Calculated properties

At the r2SCAN+rVV10 level, KBa$_8$Cu$_8$P$_8$ (potassium barium copper phosphide) (space group No. 10) shows a magnetization M of 0.00 μ_B/atom.

At the hybrid DFT (HSE06) level, KCu$_9$MgMnSb$_4$S$_{13}$ (space group No. 5) shows a volume per atom of 21.0 Å³/atom.

At the DFT (r2SCAN) level, KNaTiGeO₅ (space group Cmme, orthorhombic) shows a volume per atom of 13.9 Å³/atom.

According to RPA, on RPBE's structures, the Pt$_3$GeBi$_5$ (0001) surface (space group No. 157) has an OH adsorption energy (RPA) of -0.22 eV, an adsorption energy ΔE$_{ads}$ of O at the random-phase approximation (RPA) level of 0.77 eV and a ΔE_O* − ΔE_OH* at the RPA level of 0.99 eV.

According to r2SCAN+U, Ra$_3$Mo$_2$O$_9$ (radium molybdenum oxide) (space group No. 8) has an enthalpy of formation of -2.64 eV atom⁻¹.

According to DFT (r2SCAN), zinc blende BeTe has a magnetization M of 0.00 μ_B/atom.

At the DFT (r2SCAN) level, Ba$_8$Ta$_7$O$_{24}$ (barium tantalum oxide) (space group No. 164) shows a magnetization M of 0.00 μ_B/atom.

At the r2SCAN+rVV10 level, GeAs$_2$O$_7$ (space group No. 4) shows an electron effective mass of 0.43 m₀.

According to r2SCAN+rVV10, Ag$_2$HgGeSe$_3$S (space group No. 8) has a magnetization M of 0.00 μ_B/atom.

According to hybrid DFT (HSE06), Ba2Mg2Zn2B3As4N3 (space group P321) has a calculated minimum direct band gap of 1.53 eV and a calculated band gap in the presence of spin-orbit coupling of 1.42 eV.

According to r2SCANh, Sr$_8$HgSn$_7$O$_{24}$ (strontium mercury tin oxide) (space group No. 2) has a largest atomic magnetic moment of 0.44 μ_B and a net magnetization of 0.00 T.

At the r2SCAN+D4 level, As$_7$P (space group No. 160) shows a magnetization M of 0.00 μ_B/atom.

According to DFT (r2SCAN), the Fe-Co-Al compound Fe$_3$Co$_4$Al (space group No. 166) has a magnetization M of 1.87 μ_B/atom.

At the r2SCAN+U with 1 eV on Co level, Co2TeO6 (space group P42/mnm) (element: O, u: Co 1.0) shows an O vacancy formation energy E$_{vac}$ at the surface of 0.70 eV.

At the the study of doping limits (r2SCAN+rVV10, against HSE06's band edges) level, SiS$_2$ (space group No. 137) shows a p-type Fermi level limit above E$_v$ of -1.10 eV and an n-type doping limit below the conduction band minimum of -0.75 eV.

According to rev-vdW-DF2, Pd$_2$SiSe$_4$ (space group No. 97) has a density of 5.88 g/cm^3 and an energy relative to the most stable decomposition products of 31 meV per atom.

At the r2SCAN+rVV10 level, SnSbO$_4$ (space group No. 65) shows an enthalpy of formation of -1.60 eV atom⁻¹.

At the DFT (PBEsol) level, TlLaO(CO$_3$) (space group No. 187) shows a magnetization M of 0.00 μ_B/atom.

According to DFT (r2SCAN), Ag$_2$CdGeS$_4$ (space group No. 33) has a density of 4.76 g/cm^3, an energy relative to the most stable decomposition products of -14 meV per atom and an E$_{coh}$ of 3.26 eV atom⁻¹. In experiments on it, the density is 4.827 g/cm³ (orthorhombic, Pna2_1, X-ray density).

According to DFT (r2SCAN), Sc4SiON2 (space group P63/mmc) has a volume per atom of 13.0 Å³/atom.

According to hybrid DFT (HSE06), Lu$_2$Co$_3$O$_7$ (lutetium cobalt oxide) (space group No. 58) has a calculated minimum direct band gap of 1.09 eV.

At the DFT (r2SCAN) level, Lu$_3$Al$_3$V$_2$O$_{12}$ (lutetium aluminum vanadium oxide) (space group No. 230) (remark: the magnetic order is undecided) shows a magnetization M of 0.20 μ_B/atom.

According to DFT (r2SCAN), the (0001) face of Ag-Au-Al compound AgAu$_2$Al$_6$ (space group No. 164) has a WF of 4.13 eV.

According to DFT (PBEsol), Zr$_4$Ru$_7$Si$_2$Sb$_2$ (space group No. 35) has an enthalpy of formation of -0.60 eV atom⁻¹.

According to r2SCANh, Cu$_{16}$B$_{15}$AsSe$_{16}$S$_{16}$ (space group No. 1) has an enthalpy of formation of -0.31 eV atom⁻¹.

According to DFT (r2SCAN), Cs$_3$Ca$_8$Ni$_8$Ru$_{16}$Si$_8$P$_{16}$ (space group No. 71) has a calculated VBM–CBM gap of 0.00 eV.

According to DFT (r2SCAN), Ho3Tl4 (space group R-3) has a density of 11.82 g/cm^3, an energy relative to the most stable decomposition products of 9 meV per atom and a density of states at the Fermi level of 0.64 per eV per atom.

According to r2SCAN+rVV10, Sr$_7$Cd$_4$As$_4$Te$_5$ (space group No. 166) has a density of 5.35 g/cm^3, an energy relative to the most stable decomposition products of 14 meV per atom and an E$_{coh}$ of 3.57 eV atom⁻¹.

At the the study of doping limits (r2SCAN, against HSE06's band edges) level, SrHf$_{15}$O$_{31}$ (strontium hafnium oxide) (space group No. 1) shows an n-type doping limit below the conduction band minimum of 0.80 eV and a p-type Fermi level limit above E$_v$ of 2.55 eV.

According to r2SCAN+U, SrMgO$_2$ (strontium magnesium oxide) (space group No. 123) has a density of 4.28 g/cm^3.

At the G0W0 from r2SCAN level, TlGa$_2$(BO$_3$)$_3$ (space group No. 165) shows a calculated electronic energy gap E$_g$ in the G0W0 approximation of 4.70 eV.

According to r2SCAN+rVV10, the (111) face of Rb$_2$GdLuO$_4$ (rubidium gadolinium lutetium oxide) (space group No. 10) has an ionization energy of 3.57 eV.